First-principles data

gaseous SbI, name: antimony monoiodide / binary-encounter-Bethe (BEB) theory on G0W0 levels//ωB97X-D3(BJ) (remark: not checked against measurements) / electron energy at the peak of the ionization cross section: 48 eV
gaseous SnMe(OMe), name: methoxo(methyl)tin / binary-encounter-Bethe (BEB) theory on G0W0 levels//ωB97X-D3(BJ) (remark: not checked against measurements) / electron energy at the peak of the ionization cross section: 68 eV
gaseous BiH3, name: bismuth trihydride / binary-encounter-Bethe (BEB) theory on G0W0 levels//ωB97X-D3(BJ) (remark: not checked against measurements) / electron energy at the peak of the ionization cross section: 52 eV
gaseous Ga(tBu), name: (tert-butyl)gallium / binary-encounter-Bethe (BEB) theory on G0W0 levels//ωB97X-D3(BJ) (remark: not checked against measurements) / electron energy at the peak of the ionization cross section: 69 eV
gaseous Ga(allyl)Me, name: (allyl)(methyl)gallium / binary-encounter-Bethe (BEB) theory on G0W0 levels//ωB97X-D3(BJ) (remark: not checked against measurements) / electron energy at the peak of the ionization cross section: 70 eV
gaseous SbH2(NEtMe), name: (ethylmethylamido)dihydridoantimony / binary-encounter-Bethe (BEB) theory on G0W0 levels//ωB97X-D3(BJ) (remark: not checked against measurements) / electron energy at the peak of the ionization cross section: 66 eV
gaseous BrF5, name: bromine pentafluoride / binary-encounter-Bethe (BEB) theory on G0W0 levels//ωB97X-D3(BJ) (remark: not checked against measurements) / electron energy at the peak of the ionization cross section: 115 eV
gaseous POBr2, name: dibromooxophosphorus / binary-encounter-Bethe (BEB) theory on G0W0 levels//ωB97X-D3(BJ) (remark: not checked against measurements) / electron energy at the peak of the ionization cross section: 69 eV
gaseous GeCl4(PMe3), name: tetrachloro(trimethylphosphine)germanium / binary-encounter-Bethe (BEB) theory on G0W0 levels//ωB97X-D3(BJ) (remark: not checked against measurements) / electron energy at the peak of the ionization cross section: 67 eV
gaseous SiCl3(hfac), name: trichloro(hexafluoroacetylacetonato)silane / binary-encounter-Bethe (BEB) theory on G0W0 levels//ωB97X-D3(BJ) (remark: not checked against measurements) / electron energy at the peak of the ionization cross section: 92 eV
gaseous Sn(vinyl)2, name: divinyltin / binary-encounter-Bethe (BEB) theory on G0W0 levels//ωB97X-D3(BJ) (remark: not checked against measurements) / electron energy at the peak of the ionization cross section: 62 eV
gaseous BHMeCl, name: chloro(methyl)borane / binary-encounter-Bethe (BEB) theory on G0W0 levels//ωB97X-D3(BJ) (remark: not checked against measurements) / electron energy at the peak of the ionization cross section: 70 eV
gaseous InHBr, name: bromohydridoindium / binary-encounter-Bethe (BEB) theory on G0W0 levels//ωB97X-D3(BJ) (remark: not checked against measurements) / electron energy at the peak of the ionization cross section: 62 eV
gaseous GaMe2(CH2Ph), name: (benzyl)dimethylgallium / binary-encounter-Bethe (BEB) theory on G0W0 levels//ωB97X-D3(BJ) (remark: not checked against measurements) / electron energy at the peak of the ionization cross section: 72 eV
gaseous SiHFCl, name: chlorofluorosilyl radical / binary-encounter-Bethe (BEB) theory on G0W0 levels//ωB97X-D3(BJ) (remark: not checked against measurements) / electron energy at the peak of the ionization cross section: 76 eV
gaseous GeMe3(NiPr2), name: (diisopropylamino)trimethylgermane / binary-encounter-Bethe (BEB) theory on G0W0 levels//ωB97X-D3(BJ) (remark: not checked against measurements) / electron energy at the peak of the ionization cross section: 70 eV
gaseous GaMe2(CF3), name: dimethyl(trifluoromethyl)gallium / binary-encounter-Bethe (BEB) theory on G0W0 levels//ωB97X-D3(BJ) (remark: not checked against measurements) / electron energy at the peak of the ionization cross section: 92 eV
gaseous Ge(OH)(hfac), name: (hexafluoroacetylacetonato)(hydroxo)germanium / binary-encounter-Bethe (BEB) theory on G0W0 levels//ωB97X-D3(BJ) (remark: not checked against measurements) / electron energy at the peak of the ionization cross section: 100 eV
gaseous ZnCl(StBu), name: (tert-butanethiolato)chlorozinc / binary-encounter-Bethe (BEB) theory on G0W0 levels//ωB97X-D3(BJ) (remark: not checked against measurements) / electron energy at the peak of the ionization cross section: 72 eV
gaseous Se(SiH3)Cl, name: chloro(silyl)selenium / binary-encounter-Bethe (BEB) theory on G0W0 levels//ωB97X-D3(BJ) (remark: not checked against measurements) / electron energy at the peak of the ionization cross section: 60 eV
gaseous C3F6, name: hexafluoropropene / binary-encounter-Bethe (BEB) theory on G0W0 levels//ωB97X-D3(BJ) (remark: not checked against measurements) / electron energy at the peak of the ionization cross section: 116 eV
gaseous SiH3(OiPr), name: isopropoxysilane / binary-encounter-Bethe (BEB) theory on G0W0 levels//ωB97X-D3(BJ) (remark: not checked against measurements) / electron energy at the peak of the ionization cross section: 74 eV
gaseous GaCl3(OH2), name: aquatrichlorogallium / binary-encounter-Bethe (BEB) theory on G0W0 levels//ωB97X-D3(BJ) (remark: not checked against measurements) / electron energy at the peak of the ionization cross section: 74 eV
gaseous Ge(dmae)2, name: bis(2-dimethylaminoethoxo)germanium / binary-encounter-Bethe (BEB) theory on Hartree-Fock orbitals with an ωB97M-V threshold (remark: not checked against measurements) / electron energy at the peak of the ionization cross section: 78 eV